{"formula": "1L HfS2 contacted by Mg(0001)", "xc": "r2SCAN+rVV10 with HSE06 band edges", "remark": "this method failed a lab check: a barrier's change between two contacts, against spectra", "n-SBH [eV]": 0.252, "p-SBH [eV]": 1.80}
{"formula": "Fm-3m Ag(100) on P63/mmc YSF(0001), fit 4", "xc": "r2SCAN+rVV10 with HSE06 band edges", "remark": "this method failed a lab check: a barrier's change between two metals on one substrate", "n-SBH [eV]": 0.707, "p-SBH [eV]": 2.83}
{"formula": "TiN(100) (Fm-3m)/MgGeAs2(001) (I-42d)", "xc": "r2SCAN+rVV10 with HSE06 band edges", "remark": "this method failed a lab check: a barrier's change between two metals on one substrate", "n-SBH [eV]": 1.27, "p-SBH [eV]": 0.242}
{"formula": "NbRu(101) (P4/mmm)/Sr2TiO4(001) (I4/mmm)", "xc": "r2SCAN+rVV10 with HSE06 band edges", "remark": "this method failed a lab check: a barrier's change between two metals on one substrate", "n-SBH [eV]": -0.0190, "p-SBH [eV]": 3.55}
{"formula": "Nb(110) (Im-3m)/SrZn2As2(10-11) (P-3m1), fit 3", "xc": "r2SCAN+rVV10 with HSE06 band edges", "remark": "this method failed a lab check: a barrier's change between two metals on one substrate", "n-SBH [eV]": 0.436, "p-SBH [eV]": 0.652}
{"formula": "La in contact with GaP(110)", "xc": "r2SCAN with HSE06 band edges", "remark": "this method failed a lab check: a barrier's change between two contacts on one III–V crystal; this method failed a lab check: a barrier's change between two nitrides or other such compounds on Si or Ge", "n-SBH [eV]": 0.986, "p-SBH [eV]": 1.25}
{"formula": "a-Ta0.6Zn0.4O1.9/GaN interface", "xc": "r2SCAN with hybrid band edges", "remark": "a learned potential made the glass; this method failed a lab check: barrier for electrons", "conduction band offset (barrier for electrons) [eV]": 1.39}
{"formula": "Fm-3m ThSe(100) on P63mc CdSe(10-10)", "xc": "r2SCAN+rVV10 with HSE06 band edges", "remark": "this method failed a lab check: a barrier's change between two metals on one substrate", "n-SBH [eV]": 0.0246, "p-SBH [eV]": 1.43}
{"formula": "V3Si in contact with Si(001)", "xc": "r2SCAN with HSE06 band edges", "n-SBH [eV]": 0.455, "p-SBH [eV]": 0.664}
{"formula": "C2/m TaAs2(20-1) on Fm-3m SrF2(111), fit 2", "xc": "r2SCAN+rVV10 with HSE06 band edges", "remark": "this method failed a lab check: a barrier's change between two metals on one substrate", "n-SBH [eV]": 3.59, "p-SBH [eV]": 5.48}
{"formula": "MnAl(001) (P4/mmm)/Na2O(111) (Fm-3m)", "xc": "r2SCAN+rVV10 with HSE06 band edges", "remark": "this method failed a lab check: a barrier's change between two metals on one substrate", "n-SBH [eV]": 2.09, "p-SBH [eV]": 1.50}
{"formula": "ZrSi2(010) (Cmcm)/MoTe2(0001) (P6_3/mmc)", "xc": "r2SCAN+rVV10 with HSE06 band edges", "remark": "this method failed a lab check: a barrier's change between two metals on one substrate", "n-SBH [eV]": 0.270, "p-SBH [eV]": 0.938}
{"formula": "Fm-3m Cu(100) on P63mc ZnS(10-10), fit 3", "expt.": "Cu on ZnS: Schottky barrier for electrons 1.75 eV (300 K, n-type; average where reported values spread)", "xc": "r2SCAN+rVV10 with HSE06 band edges", "remark": "this method failed a lab check: a barrier's change between two metals on one substrate", "n-SBH [eV]": 1.60, "p-SBH [eV]": 1.84}
{"formula": "1L MoSe2 contacted by CoSi2(111)", "xc": "r2SCAN+rVV10 with HSE06 band edges", "remark": "this method failed a lab check: a barrier's change between two contacts, against spectra", "n-SBH [eV]": 1.17, "p-SBH [eV]": 0.633}
{"formula": "V(100) (Im-3m)/RuSb2(101) (Pnnm)", "xc": "r2SCAN+rVV10 with HSE06 band edges", "remark": "this method failed a lab check: a barrier's change between two metals on one substrate", "n-SBH [eV]": 0.384, "p-SBH [eV]": 0.137}
{"formula": "I4/mcm Zr2Ni(101) on I4/mmm Sr2ZnN2(110)", "xc": "r2SCAN+rVV10 with HSE06 band edges", "remark": "this method failed a lab check: a barrier's change between two metals on one substrate", "n-SBH [eV]": 0.0841, "p-SBH [eV]": 1.54}
{"formula": "HoAs(100) (Fm-3m)/LaCuOSe(102) (P4/nmm)", "xc": "r2SCAN+rVV10 with HSE06 band edges", "remark": "this method failed a lab check: a barrier's change between two metals on one substrate; 4f levels left out", "n-SBH [eV]": 1.61, "p-SBH [eV]": 1.02}
{"formula": "YSi(111) (Cmcm)/BN(0001) (P6_3/mmc), fit 2", "xc": "r2SCAN+rVV10 with HSE06 band edges", "remark": "this method failed a lab check: a barrier's change between two metals on one substrate", "n-SBH [eV]": 1.85, "p-SBH [eV]": 3.67}
{"formula": "Pt3Si(10-1) (C2/m)/FeAs2(010) (Pnnm)", "xc": "r2SCAN+rVV10 with HSE06 band edges", "remark": "this method failed a lab check: a barrier's change between two metals on one substrate", "n-SBH [eV]": 0.368, "p-SBH [eV]": 0.955}
{"formula": "Pnma PtGe(011) on Pnma GeSe(100)", "xc": "r2SCAN+rVV10 with HSE06 band edges", "remark": "this method failed a lab check: a barrier's change between two metals on one substrate", "n-SBH [eV]": 0.734, "p-SBH [eV]": 0.598}
{"formula": "Pd(111) (Fm-3m)/ZrO2(111) (Fm-3m)", "xc": "r2SCAN+rVV10 with HSE06 band edges", "remark": "this method failed a lab check: a barrier's change between two metals on one substrate", "n-SBH [eV]": 2.22, "p-SBH [eV]": 2.77}
{"formula": "Al(111) (Fm-3m)/GaP(111)A (F-43m), fit 4", "expt.": "Al on GaP: Schottky barrier for electrons 1.05 eV (300 K), Schottky barrier for holes 1.17 eV (interface Fermi level relative to valence band maximum)", "xc": "r2SCAN+rVV10 with HSE06 band edges", "remark": "this method failed a lab check: a barrier's change between two metals on one substrate", "n-SBH [eV]": 1.36, "p-SBH [eV]": 0.849}
{"formula": "1L MoTe2 contacted by Td-WTe2", "xc": "r2SCAN+rVV10 with HSE06 band edges", "remark": "this method failed a lab check: a barrier's change between two contacts, against spectra", "n-SBH [eV]": 1.01, "p-SBH [eV]": 0.367}
{"formula": "Pd7Se4(100) (P2_12_12)/Cu2WS4(001) (I-42m)", "xc": "r2SCAN+rVV10 with HSE06 band edges", "remark": "this method failed a lab check: a barrier's change between two metals on one substrate", "n-SBH [eV]": 0.714, "p-SBH [eV]": 1.59}
{"formula": "Cr in contact with Ga2AsSb(001)", "xc": "r2SCAN with HSE06 band edges", "remark": "this method failed a lab check: a barrier's change between two contacts on one III–V crystal; this method failed a lab check: a barrier's change between two nitrides or other such compounds on Si or Ge", "n-SBH [eV]": 0.151, "p-SBH [eV]": 0.260}
{"formula": "P63/mmc Be(10-10) on Pna21 BiInO3(100), fit 4", "xc": "r2SCAN+rVV10 with HSE06 band edges", "remark": "this method failed a lab check: a barrier's change between two metals on one substrate", "n-SBH [eV]": 0.844, "p-SBH [eV]": 2.99}
{"formula": "Nb5Se4(100) (I4/m)/CaF2(111) (Fm-3m)", "xc": "r2SCAN+rVV10 with HSE06 band edges", "remark": "this method failed a lab check: a barrier's change between two metals on one substrate", "n-SBH [eV]": 2.54, "p-SBH [eV]": 6.96}
{"formula": "Cu(111) (Fm-3m)/Al4CO4(110) (Cmc2_1)", "xc": "r2SCAN+rVV10 with HSE06 band edges", "remark": "this method failed a lab check: a barrier's change between two metals on one substrate", "n-SBH [eV]": 2.59, "p-SBH [eV]": 2.61}
{"formula": "P6/mmm LaCu2(10-11) on F-43m BAs(110)", "xc": "r2SCAN+rVV10 with HSE06 band edges", "remark": "this method failed a lab check: a barrier's change between two metals on one substrate", "n-SBH [eV]": 1.37, "p-SBH [eV]": 0.384}
{"formula": "SiTe2(01-11) (P-3m1)/HfZrO4(110) (P-1) [baddeleyite (110)]", "xc": "r2SCAN+rVV10 with HSE06 band edges", "remark": "this method failed a lab check: a barrier's change between two metals on one substrate", "n-SBH [eV]": 2.31, "p-SBH [eV]": 3.06}
{"formula": "P21/m MoTe2(001) on Pmn21 Cu3AsS4(010)", "xc": "r2SCAN+rVV10 with HSE06 band edges", "remark": "this method failed a lab check: a barrier's change between two metals on one substrate", "n-SBH [eV]": 0.342, "p-SBH [eV]": 0.628}
{"formula": "NdHg(100) (Pm-3m)/Ba2In2O5(100) (Ima2)", "xc": "r2SCAN+rVV10 with HSE06 band edges", "remark": "this method failed a lab check: a barrier's change between two metals on one substrate; 4f levels left out", "n-SBH [eV]": -0.239, "p-SBH [eV]": 2.42}